Simulation summary

SnF<sub>4</sub>(001), reaction Sn* + 4 F* + 3 Zn(C2H5)2(g) → Sn vacancy + SnF(C2H5)3(g) + 3 ZnF(C2H5)(g) at a top Sn atom (originally bonded to 6 F), A = 1.65 nm² per surface cell; RPBE//r2SCAN+rVV10 (remark: r2SCAN+rVV10 missed its lab check on which materials etch); overall reaction energy, normalized per atom removed: -0.13 eV
amorphous In-Ga-Zn oxide (In:Ga:Zn = 3:1:1), Ga atom (bonded to 5 O; 2.58 Å from the defect) at an O vacancy holding two H (charge +2; as one H on metal and a hydroxyl; the missing O was bonded to 4 In; nearest metals In at 2.1 Å, In at 2.5 Å, In at 2.6 Å, In at 3.1 Å and In at 3.7 Å); HSE06 on r2SCAN geometries (remark: such values missed their lab check; a learned potential made the glass); ⁷¹Ga quadrupolar coupling constant C_Q: 25.7 MHz
cubic KTaO<sub>3</sub> (Pm-3m, cubic), cubic perovskite, uniaxial tensile stress along [111], all other stress components zero; r2SCAN meta-GGA (remark: run without spin, though a magnetic state lies lower at the highest stress; past the first instability in r2SCAN); ε<sub>trans</sub> (⊥ load, ⊥ [1-10]) at ε<sub>axial</sub> = +15%: -3.6 %; ε<sub>trans</sub> (⊥ load, ⊥ [1-10]) at ε<sub>axial</sub> = +17.5%: -4.0 %; ε<sub>trans</sub> (⊥ load, ⊥ [1-10]) at ε<sub>axial</sub> = +20%: -4.5 %; ε<sub>trans</sub> (⊥ load, ⊥ [1-10]) at ε<sub>axial</sub> = +22.5%: -4.8 %; ε<sub>trans</sub> (⊥ load, ⊥ [1-10]) at ε<sub>axial</sub> = +25%: -5.2 %; ε<sub>trans</sub> (⊥ load, ⊥ [1-10]) at ε<sub>axial</sub> = +27.5%: -5.4 %
amorphous Ga-Zn oxide (Ga:Zn = 2:1), O atom (of a hydroxyl; neighbours Ga at 1.87 Å (which has 4 O), Ga at 1.96 Å (3 O); H at 0.969 Å; 0.97 Å from the defect) at an O vacancy holding two H (charge +2; as one H on metal and a hydroxyl; the missing O was bonded to 2 Ga and 1 Zn; nearest metals Ga at 1.8 Å, Ga at 1.9 Å, Zn at 3.2 Å, Ga at 3.4 Å and Ga at 3.5 Å); r2SCAN ΔSCF (remark: a learned potential made the glass; without the cell's charged background, about 0.2 eV higher per unit of positive charge); O 1s core-level shift (CLS) from the mean O binding energy in the pristine film: 1.97 eV
Mo migration along the Ti-terminated Ir(111)/TiN(111) coincidence interface, domain-matched at 16:13 surface unit cells, 13.9° twist, TiN carrying strains of 0.8% and 0.8%; r2SCAN meta-GGA (remark: this method missed its lab check; an idealized interface); energy of substitutional Mo relative to the lowest-energy Mo configuration there: 0.00 eV
cubic BaF<sub>2</sub> (Fm-3m, cubic), C1 (fluorite) structure, fully relaxed tensile deformation in the [100] direction; r2SCAN meta-GGA (remark: not checked against measurements; approximate; only a few wavevectors were tested); σ<sub>true</sub> at first loss of stability (by phonon softening): 12.8 GPa; relative elongation ΔL/L<sub>0</sub> at the first loss of stability: 17.3 %
hydroxylated β-Ga<sub>2</sub>O<sub>3</sub>(010) with 5.8 terminal OH nm⁻² plus 5.8 bridging OH nm⁻², reaction O-H* + SiH2Cl2 → O-SiH2Cl* + HCl (first ligand exchange), lateral cell size 1.37 nm²; r2SCAN+rVV10; calculated thin-slab band gap including surface states before the reaction: 3.40 eV
elementary step *Al(N(CH<sub>3</sub>)<sub>3</sub>) → *Al + *N(CH<sub>3</sub>)<sub>3</sub> over Pt(111); harmonic transition-state theory on rev-vdW-DF2 (remark: this method missed its lab check on barriers); log10(k<sub>f</sub>/s⁻¹) at 200 °C: -1.5; log10(k<sub>f</sub>/s⁻¹) at 300 °C: 1.1; log10(k<sub>f</sub>/s⁻¹) at 400 °C: 3.0; log10 k<sub>b</sub> (s⁻¹ per site, unit coverages) at 300 °C: 6.7
a single Re adatom on hydroxylated α-Al2O3(0001), with 15.3 bridging OH per nm², unreacted with the surface; HSE06+D3(BJ)//r2SCAN+rVV10 (remark: the same calculation in r2SCAN+rVV10 missed its lab check); adatom binding energy E<sub>b</sub>, free-atom reference (positive = bound): 0.82 eV
gas-phase dissociative electron attachment e⁻ + MnCp(CO)2(OH2) → MnCp(CO)(OH2)⁻ (as loosely held pieces) + CO; r2SCAN-D4//ωB97X-D3(BJ) (remark: not checked against measurements; the double hybrid and the other functionals disagree); thermodynamic threshold energy at 0 K: 1.00 eV
aqueous cleavage of the Ge-Si bond of Ge(OH)2-Si on an edge of a ten-atom cage cut from silicon and capped with H, as on a (100) face, with Si elsewhere (a cluster model of SiGe) by water, +3 explicit H2O, pure H2O, direct, no adduct; PBE0-D3(BJ)/SMD//B3LYP-D4 (remark: this method missed its lab check; rough, as its top isn't a saddle; ωB97M-V's barriers for Ge and SiGe are far above those from measured etch rates); Gibbs free energy of activation ΔG‡ at 25 °C for the greatest climb from the reactants or any previously reached minimum: 127.8 kJ/mol; log₁₀(k<sub>TST</sub>/s⁻¹) per bond (pure H₂O, 25 °C): -9.6
cyclo[CH<sub>2</sub>CHCHCHCHCH]* → C<sub>6</sub>H<sub>6</sub>* + H* on Ir(100); optB88-vdW//rev-vdW-DF2 (remark: not checked against measurements); ΔE<sub>rxn</sub> (species adsorbed separately): -0.61 eV
reaction Rh(CH<sub>2</sub>CHCH<sub>2</sub>)(CO)<sub>2</sub>* + O* → Rh(CH<sub>2</sub>CHCH<sub>2</sub>)(CO)* + CO<sub>2</sub>* on the Rh(100) surface; r2SCAN+rVV10//rev-vdW-DF2 (remark: the same calculation in rev-vdW-DF2 missed its lab check; the saddle is only one stage's, and another may be higher; DFT didn't follow the whole path); activation energy relative to the separately adsorbed reactants: 1.21 eV
Re substituted at the Ta position in non-crystalline Ta<sub>50</sub>C<sub>25</sub>N<sub>25</sub>, averaged over sites; PBEsol on r2SCAN geometries (remark: not checked against measurements; a learned potential made the glass; sites were chosen for an easy hop of the host's atom); E<sub>b</sub>(solute–V_Ta), neighbouring pair, positive for attraction: -0.25 eV; vacancy-mediated migration barrier into an adjacent Ta vacancy: 1.54 eV; excess activation energy of vacancy-mediated hopping over Ta's own (hop barrier difference less vacancy binding): 0.46 eV
wurtzite GaN, Ga vacancy complexed with Sn incorporated on the Ga sublattice, charge +1, spin 3/2, about Cs symmetry, nucleus: Ga with 4 N at 1.93 to 1.95 Å, 3.91 Å from the atom with the most spin; DD-PBE0 on HSE06 geometries (remark: the ground state is unsure); C<sub>Q</sub>(⁶⁹Ga): 12.7 MHz; spin density integrated over the atom's Voronoi cell: -0.002 electrons
amorphous Al2O3 on amorphous In3GaZn2O8, O atom (bonded to 1 Al at 1.80 Å, 1 Ga at 1.87 Å and 1 In at 2.20 Å; 0.2 Å into the amorphous Al2O3 from the interface) in a stack; PBEsol ΔSCF on HSE06 geometries (remark: atoms' shifts narrowly missed their lab check; one small model of the interface); ΔBE(O 1s) vs. the amorphous Al<sub>2</sub>O<sub>3</sub> interior mean: -0.19 eV; ΔE<sub>B</sub>(O 1s, initial state) relative to the amorphous Al<sub>2</sub>O<sub>3</sub> interior mean: 0.62 eV; total minus initial-state O 1s core-level shift (both relative to the mean line inside the amorphous Al<sub>2</sub>O<sub>3</sub>): -0.81 eV
hydroxylated monoclinic HfO2(001), with 7.6 bridging OH per nm², reaction O-H* + O-Ti(OiPr)3* → (O)2Ti(OiPr)2* + iPrOH (later ligand exchange; following O-H* + Ti(OiPr)4 → O-Ti(OiPr)3* + iPrOH; the grafted Ti is bonded to two O and one OH of the surface), 1.06 nm² cell; transition-state theory on r2SCAN+rVV10 (remark: this method missed its lab check on barriers; the products lie above the transition state); log10 of the first-order rate constant for barrier crossing in 1/s at 100 °C: 4.6; log10 of the first-order rate constant for barrier crossing in 1/s at 200 °C: 6.4; log10 of the first-order rate constant for barrier crossing in 1/s at 300 °C: 7.6; log10 of the first-order rate constant for barrier crossing in 1/s at 400 °C: 8.4
amorphous oxide with a metal composition of In:Ga:Zn = 1:3:2, Ga atom (bonded to 4 O; 3.59 Å from the defect) at interstitial H (charge -1; as a hydroxyl; nearest metals Ga at 2.3 Å, Zn at 2.5 Å, Zn at 3.0 Å, In at 3.2 Å and Zn at 3.4 Å); HSE06 on r2SCAN geometries (remark: such values missed their lab check; a learned potential made the glass; metals trap two of the electrons, and in HSE06 such forms are almost never as stable as charge +1); ⁷¹Ga quadrupolar coupling constant C_Q: -17.9 MHz
interphase-boundary diffusion of Br along coincidence-matched Rh(111)/Al-terminated α-Al<sub>2</sub>O<sub>3</sub>(0001), domain-matched at 3:1 surface unit cells, 30° twist, Al<sub>2</sub>O<sub>3</sub> carrying strains of -2.2% and -2.2%; DFT (PBEsol) (remark: the same calculation in r2SCAN missed its lab check; an idealized interface; the cell's two interfaces act on each other across the thin layer); energy of substitutional Br relative to the lowest-energy Br configuration there: 0.28 eV; E(Br_Rh + V_Rh pair) − E(most stable Br state there): 0.00 eV
4H-SiC (P63mc), vanadium (V, which isn't a vacancy) on Si's site next to interstitial C, in its lowest form at each charge; r2SCAN meta-GGA (remark: the spin is unsure; not checked against measurements); (0/+) defect level above the top of the valence band: 0.91 eV; linear pressure coefficient of ε(+1/0) − E<sub>VBM</sub>: 7 meV/GPa; shift per unit pressure of the (+1/0) trap depth measured from the conduction band edge, E<sub>C</sub> − E<sub>T</sub>: -5 meV/GPa
bare Cu(111), N atom (in CH3N; bonded to C, and to 3 Cu of the surface) of the adsorbed product of the step NMe2* → NMe* + CH3* (earlier: NMe2 is adsorbed alone), coverage 1.14 per nm²; r2SCAN ΔSCF on r2SCAN+rVV10 geometries (remark: not checked against measurements; the product may have lower forms); core-level N 1s binding-energy shift (relative to N bonded to H and 2 C in gaseous HNMe2, after adding the adsorbate-free surface's work function): -3.57 eV; initial-state part of the N 1s shift (relative to N bonded to H and 2 C in gaseous HNMe2, after adding the adsorbate-free surface's work function): 1.39 eV; final-state (screening) part of the N 1s shift (relative to N bonded to H and 2 C in gaseous HNMe2, after adding the adsorbate-free surface's work function): -4.96 eV
gaseous PI, name: phosphorus monoiodide; G0W0@ωB97X-D3(BJ)//ωB97X-D3(BJ) (remark: not checked against measurements); binding energy of occupied level 7, counted from the highest, with levels of like energy grouped: 18.4 eV; binding energy of occupied level 8, counted from the highest, with levels of like energy grouped: 22.4 eV
solid Mg(C6H8B)2 (C6H8B has SMILES CB1C=C[CH-]C=C1), molecular crystal, space group P21/c, Z = 2 in the primitive cell; PBE0-D4//rev-vdW-DF2 (remark: the same calculation in rev-vdW-DF2 missed its lab check on differences between like compounds; melting and decomposition are ignored; this method overstates metal-organics' vapor pressures, on average over tenfold; a very soft mode may overstate the entropy and pressure); log10(p<sub>vap</sub>/Pa) at 25 °C: 2.6; log10(p<sub>vap</sub>/Pa) at 75 °C: 4.6; log10(p<sub>vap</sub>/Pa) at 125 °C: 6.0; subl. temp. (VP = 1 mmHg): 288 K
bare, unpassivated (10-10) AlN, surface N atom (bonded to 4 Al; 0.1 Å below the adsorbate-free surface's top heavy atom) beside reacted MoF6 (split into F4Mo (on Al and N) and 2 × F (on Al)), θ = 1.08 nm⁻²; r2SCAN+rVV10 (remark: other products may be lower); length of the shortest nitrogen–aluminum bond: 1.87 Å; d<sub>max</sub>(N–Al): 1.96 Å
α-cristobalite SiO2(101) with 4.9 single silanols per nm², reaction O-GaCl2* + Sb(SiMe3)3 → O-GaCl(Sb(SiMe3)2)* + SiMe3Cl (ligand swap with a co-reactant; following O-H* + GaCl3 → O-GaCl2* + HCl; the grafted Ga is bonded to one O and one OH of the surface), 1.63 nm² cell; r2SCAN+rVV10 (remark: not checked against measurements); activation barrier relative to the adsorbed state: 1.29 eV; ΔE‡ measured from the infinitely separated reactants: -0.15 eV; barrier for the back reaction of the adsorbed products: 1.08 eV
zircon-type HfSiO<sub>4</sub>, Hf vacancy complexed with antisite Si on the Hf sublattice, charge 0, spin 1, about C1 symmetry, nucleus: Hf with 8 O at 1.99 to 2.37 Å, 2.37 Å from the atom with the most spin; r2SCAN on HSE06 geometries (remark: the isotropic part lacks core polarization); ¹⁷⁷Hf Fermi contact hyperfine interaction: -6.08 MHz; dipolar ¹⁷⁷Hf hyperfine coupling constant T (A∥ = a<sub>iso</sub> + 2T): -0.28 MHz
bare Mo(110), band of the antisymmetric deformation of CH3 bonded to N (the lower in wavenumber of 2 such; 2 modes per cell) at the reacting site before the step NMe2* → MeN=CH2* + H* (earlier: NMe2 is adsorbed alone), 1.1 nm² cell; r2SCAN+rVV10 (remark: such values missed their lab check in r2SCAN+rVV10); mean harmonic wavenumber weighted by IR intensity: 1382 cm⁻¹; ω<sub>harm</sub> (D in place of H): 990 cm⁻¹
ScAl (Pm-3m), Ag on Al's site, rich limits set by the pure elements or spontaneous vacancies, ignoring other compounds; PBEsol on r2SCAN geometries (remark: not checked against measurements); solution energy of Ag under Sc-rich conditions, relative to bulk Ag: -0.56 eV; solution energy of Ag under Al-rich conditions, relative to bulk Ag: 0.38 eV
sinoite (Si<sub>2</sub>N<sub>2</sub>O), P incorporated on the Si sublattice complexed with C incorporated on the N sublattice, charge -1, spin 1/2, about C1 symmetry, nucleus: P with 1 C at 1.71 Å, 1 O at 1.74 Å and 2 N at 1.74 to 1.86 Å, part of the defect and with the most spin; r2SCAN on HSE06 geometries (remark: this charge is never the stable one; the isotropic part lacks core polarization); isotropic ³¹P hyperfine coupling constant: 3151 MHz; dipolar ³¹P hyperfine coupling T (A∥ = A<sub>iso</sub> + 2T): 129 MHz
non-crystalline InGaZnO<sub>4</sub>, reaction Ga-O + H2O → Ga-OH + H-O of one molecule with one Ga-O bond, one representative site: d(Ga–O) = 1.84 Å, attacked Ga neighbors 4 O, leaving O neighbors 2 Ga + 1 Zn, ∠Ga–O–X = 118°, 122° from this bond; PBE0-D3(BJ) on r2SCAN+rVV10 geometries (remark: barely checked against measurements; a learned potential made the glass; other bonds change too; probably about 0.2 eV too low, to judge by coupled cluster on molecules; the search is unsure in glasses with a metal; the attacked bond doesn't fully break; includes a lasting rearrangement of the glass); reaction barrier measured from the free molecule and the empty glass: 1.60 eV
unsupported 6-cation-layer (010) slab cleaved from ferroelectric o-ZrO<sub>2</sub> (Pca21), polar axis c, 2×1 cell, bare, doped with 2 N for O and 1 O vacancy per 54 Å² cell, dopants in the outermost cation layer; one-shot HSE06 on r2SCAN+rVV10 orbitals and geometries (remark: not checked against measurements); energy of solution of nitrogen from NH<sub>3</sub>, releasing H<sub>2</sub>O: 2.400 eV per N
(111) surface of germanium with one H atop every top-layer Ge atom, etch step (*Ge)2GeCl2 + Cl(g) → (*Ge)GeCl3 + *Ge• (Cl• breaking the Ge-Ge back bond; once the site has reacted with 1 HCl), A = 1.25 nm² per surface cell; r2SCAN+rVV10 (remark: its electronic state is in doubt); Ge-Cl separation at the saddle point (bond formed in the reaction): 2.23 Å; r‡(Ge-Ge), bond cleaved in the reaction: 3.01 Å; lower bound on the imaginary frequency of the transition state: 38 cm⁻¹